crystal, case, method, remark, result
amorphous SiO2 with a surface OH density of 4.1 nm⁻², "band of the Si-O stretch of OH bonded to Si (the lower in wavenumber of 2 such; 2 modes per cell) at the reacting site after the step O-H* + SiMe3(OMe) → O-SiMe2(OMe)* + CH4, cell covering 1.5 square nanometres", r2SCAN+rVV10, "not checked against measurements; one small patch, and a learned potential made the glass; the product may have lower forms", per-cell infrared absorption intensity for light polarized normal to the surface 26 km/mol
bare Ir(111), "band of the skeletal bend at N bonded to two C, Hf and Ir (mixed with the skeletal bend at Hf bonded to three Ir and three N; the lower in wavenumber of 2 such; 2 modes per cell) at the reacting site after the step Hf(NMe2)4 → Hf(NMe2)3* + NMe2*, 1.0 nm² cell", r2SCAN+rVV10, not checked against measurements; the product may have lower forms, per-cell infrared absorption intensity for light polarized normal to the surface 2.4 km/mol
hydroxylated m-HfO2(-111) with 2.3 terminal and 2.3 bridging OH groups per nm², "band of the antisymmetric Hf-O stretch of O bonded to three Hf and W (mixed with the Hf-F stretch of F bonded to Hf and W; one mode per cell) at the reacting site after the step O-H* + WF6 → O-WF5* + HF, cell covering 1.3 square nanometres", rev-vdW-DF2, "not checked against measurements; other bonds also changed, which the equation doesn't show; the product may have lower forms", per-cell infrared absorption intensity for light polarized normal to the surface 1.6 km/mol
"β-Si3N4(0001) (NH2: 6.0 nm⁻², NH: 6.0 nm⁻²)", "band of the scissor of NH2 bonded to Si (3 modes per cell) at the reacting site before the step N-H* + SiPh(OMe)3 → N-SiPh(OMe)2* + MeOH, cell covering 1.5 square nanometres", DFT (PBEsol), not checked against measurements, per-cell infrared absorption intensity for light polarized normal to the surface 88 km/mol
hydroxylated bixbyite-phase In2O3(111) with 3.4 × 10¹⁴ bridging OH per cm², "band of the O-H stretch of weakly hydrogen-bonded OH bonded to three In (one mode per cell) at the reacting site after the step O-H* + HfCl4 → O-HfCl3* + HCl, cell covering 1.8 square nanometres", rev-vdW-DF2, not checked against measurements; noisy force constants; the product may have lower forms, per-cell infrared absorption intensity for light polarized normal to the surface 89 km/mol
"Si(100)-(2×1), with one H on each dimer atom", "band of the antisymmetric deformation of CH3 bonded to N (8 modes per cell) at the reacting site after the step Si-H* + HfCp(NMe2)3 → Si-Hf(C5H5)(NMe2)2* + HNMe2, 1.2 nm² cell", r2SCAN+rVV10, not checked against measurements; the product may have lower forms, per-cell infrared absorption intensity for light polarized normal to the surface 6.5 km/mol
bare p(2x2) Ge(100) slab with buckled Ge–Ge dimers, "band of the antisymmetric C-H stretch of CH3 bonded to Si (6 modes per cell) at the reacting site after the step SiMe3(NMe2) → SiMe3* + NMe2*, cell covering 1.3 square nanometres", rev-vdW-DF2, not checked against measurements; the product may have lower forms, per-cell infrared absorption intensity for light polarized normal to the surface 12 km/mol
"Ru(0001) with 0.25 ML of O in hcp hollows, (2×2)", "band of the antisymmetric deformation of CH3 bonded to N (mixed with the umbrella of CH3 bonded to N; the 3rd highest in wavenumber of 3 such; one mode per cell) at the reacting site after the step SiMe3(NMe2) → SiMe3* + NMe2*, cell covering 1.0 square nanometres", r2SCAN+rVV10, not checked against measurements; the product may have lower forms, per-cell infrared absorption intensity for light polarized normal to the surface 0.4 km/mol
clean W(110) surface, "band of the rock of CH3 bonded to Si (mixed with the rock of CH3 bonded to Si and W; the lower in wavenumber of 2 such; one mode per cell) at the reacting site after the step SiMe3(NMe2) → SiMe3* + NMe2*, cell covering 1.1 square nanometres", r2SCAN+rVV10, not checked against measurements; the product may have lower forms, per-cell infrared absorption intensity for light polarized normal to the surface 0.7 km/mol
"hydroxylated α-Al2O3(0001), with 15.3 bridging OH per nm²", "band of the O-H stretch of weakly hydrogen-bonded OH bonded to two Al (3 modes per cell) at the reacting site after the step O-H* + HfI4 → O-HfI3* + HI, 1.4 nm² cell", DFT (PBEsol), not checked against measurements; the product may have lower forms, per-cell infrared absorption intensity for light polarized normal to the surface 180 km/mol
amorphous InGaZnO4 with 6.9 OH per nm², "band of the O-H stretch of OH bonded to Ga (one mode per cell) at the reacting site before the step O-HfCl3* + H2O → O-HfCl2(OH)* + HCl (earlier: HfCl4 binds at O-H and loses Cl as HCl), 1.2 nm² cell", DFT (PBEsol), "not checked against measurements; one small patch, and a learned potential made the glass; other bonds also changed, which the equation doesn't show", per-cell infrared absorption intensity for light polarized normal to the surface 14 km/mol
"zinc-blende ZnS(110), with one H2S for each top Zn, a third of them split into SH and H", "band of the Mo-O stretch of O bonded to Mo (the lower in wavenumber of 2 such; one mode per cell) at the reacting site after the step S-H* + MoO2Cl2 → S-MoO2Cl* + HCl, 1.2 nm² cell", rev-vdW-DF2, not checked against measurements; the product may have lower forms, per-cell infrared absorption intensity for light polarized normal to the surface 7.4 km/mol
adsorbate-free MgO(100), "band of the rock of CH3 bonded to Si (mixed with the antisymmetric Si-C stretch of CH3 bonded to Si; the 3rd highest in wavenumber of 3 such; one mode per cell) at the reacting site after the step SiMe3(NMe2) → SiMe3* + NMe2*, cell covering 1.4 square nanometres", HSE06-D3(BJ), not checked against measurements; the product may have lower forms, per-cell infrared absorption intensity for light polarized normal to the surface 0.0 km/mol
hydroxyl-terminated hexagonal La2O3(0001) with a surface OH density of 10.0 nm⁻², "band of the O-H stretch of OH bonded to three La (the lower in wavenumber of 2 such; one mode per cell) at the reacting site before the step O-H* + MoO2Cl2 → O-MoO2Cl* + HCl, cell covering 1.2 square nanometres", DFT (PBEsol), not checked against measurements; one of several forms of this termination, per-cell infrared absorption intensity for light polarized normal to the surface 5.5 km/mol
bare Mo(110), "band of the rock of CH3 bonded to Si (mixed with the rock of CH3 bonded to Mo and Si; the lower in wavenumber of 2 such; one mode per cell) at the reacting site after the step SiHMe3 → SiMe3* + H*, 1.1 nm² cell", DFT (PBEsol), not checked against measurements; the product may have lower forms, per-cell infrared absorption intensity for light polarized normal to the surface 1.5 km/mol
"AlN(10-10), with one NH2 on each top Al and one H on each top N", "band of the bend of NH bonded to three Al (the lower in wavenumber of 2 such; one mode per cell) at the reacting site before the step N-H* + Hf(NEtMe)4 → N-Hf(NEtMe)3* + HNEtMe, 0.9 nm² cell", r2SCAN+rVV10, not checked against measurements, per-cell infrared absorption intensity for light polarized normal to the surface 0.7 km/mol
"hydroxylated bixbyite Y2O3(111), with 3.1 bridging OH per nm²", "band of the Y-O stretch of O bonded to Mo and Y (mixed with the Mo-Cl stretch of Cl bonded to Mo; one mode per cell) at the reacting site after the step O-H* + MoO2Cl2 → O-MoO2Cl* + HCl, 1.9 nm² cell", r2SCAN+rVV10, not checked against measurements; the product may have lower forms, per-cell infrared absorption intensity for light polarized normal to the surface 7.0 km/mol
TiN(111) slab with a full monolayer of NH at the lattice sites of the next N layer, "band of the N-H stretch of weakly hydrogen-bonded NH bonded to three Ti (4 modes per cell) at the reacting site after the step N-H* + MoO2Cl2 → N-MoO2Cl* + HCl, cell covering 0.9 square nanometres", r2SCAN+rVV10, not checked against measurements; an idealized termination; the product may have lower forms, per-cell infrared absorption intensity for light polarized normal to the surface 55 km/mol
hydroxylated (-111) surface of monoclinic ZrO2 with 4.5 bridging OH groups per nm², "band of the symmetric Mo-O stretch of O bonded to Mo and Zr (one mode per cell) at the reacting site after the step O-H* + MoO2Cl2 → O-MoO2Cl* + HCl, cell covering 1.3 square nanometres", DFT (PBEsol), "not checked against measurements; the product may have lower forms; rough, from few k-points", "integrated IR absorption intensity per cell, summed over both in-plane polarisations 180 km/mol"
bare Al(111), "band of the torsion of CH3 bonded to N (one mode per cell) at the reacting site after the step SiMe3(NMe2) → SiMe3* + NMe2*, 1.1 nm² cell", r2SCAN+rVV10, not checked against measurements; the product may have lower forms, per-cell infrared absorption intensity for light polarized normal to the surface 0.4 km/mol
4H-SiC(0001) surface with each topmost Si atom terminated by one OH group, "band of the antisymmetric Hf-N stretch of N bonded to two C and Hf (mixed with the skeletal bend at N bonded to two C and Hf; rock of CH3 bonded to N; one mode per cell) at the reacting site after the step O-H* + Hf(NMe2)4 → O-Hf(NMe2)3* + HNMe2, cell covering 1.0 square nanometres", rev-vdW-DF2, "not checked against measurements; an idealized termination; the product may have lower forms; less sure, as it couples to atoms that were held", per-cell infrared absorption intensity for light polarized normal to the surface 0.8 km/mol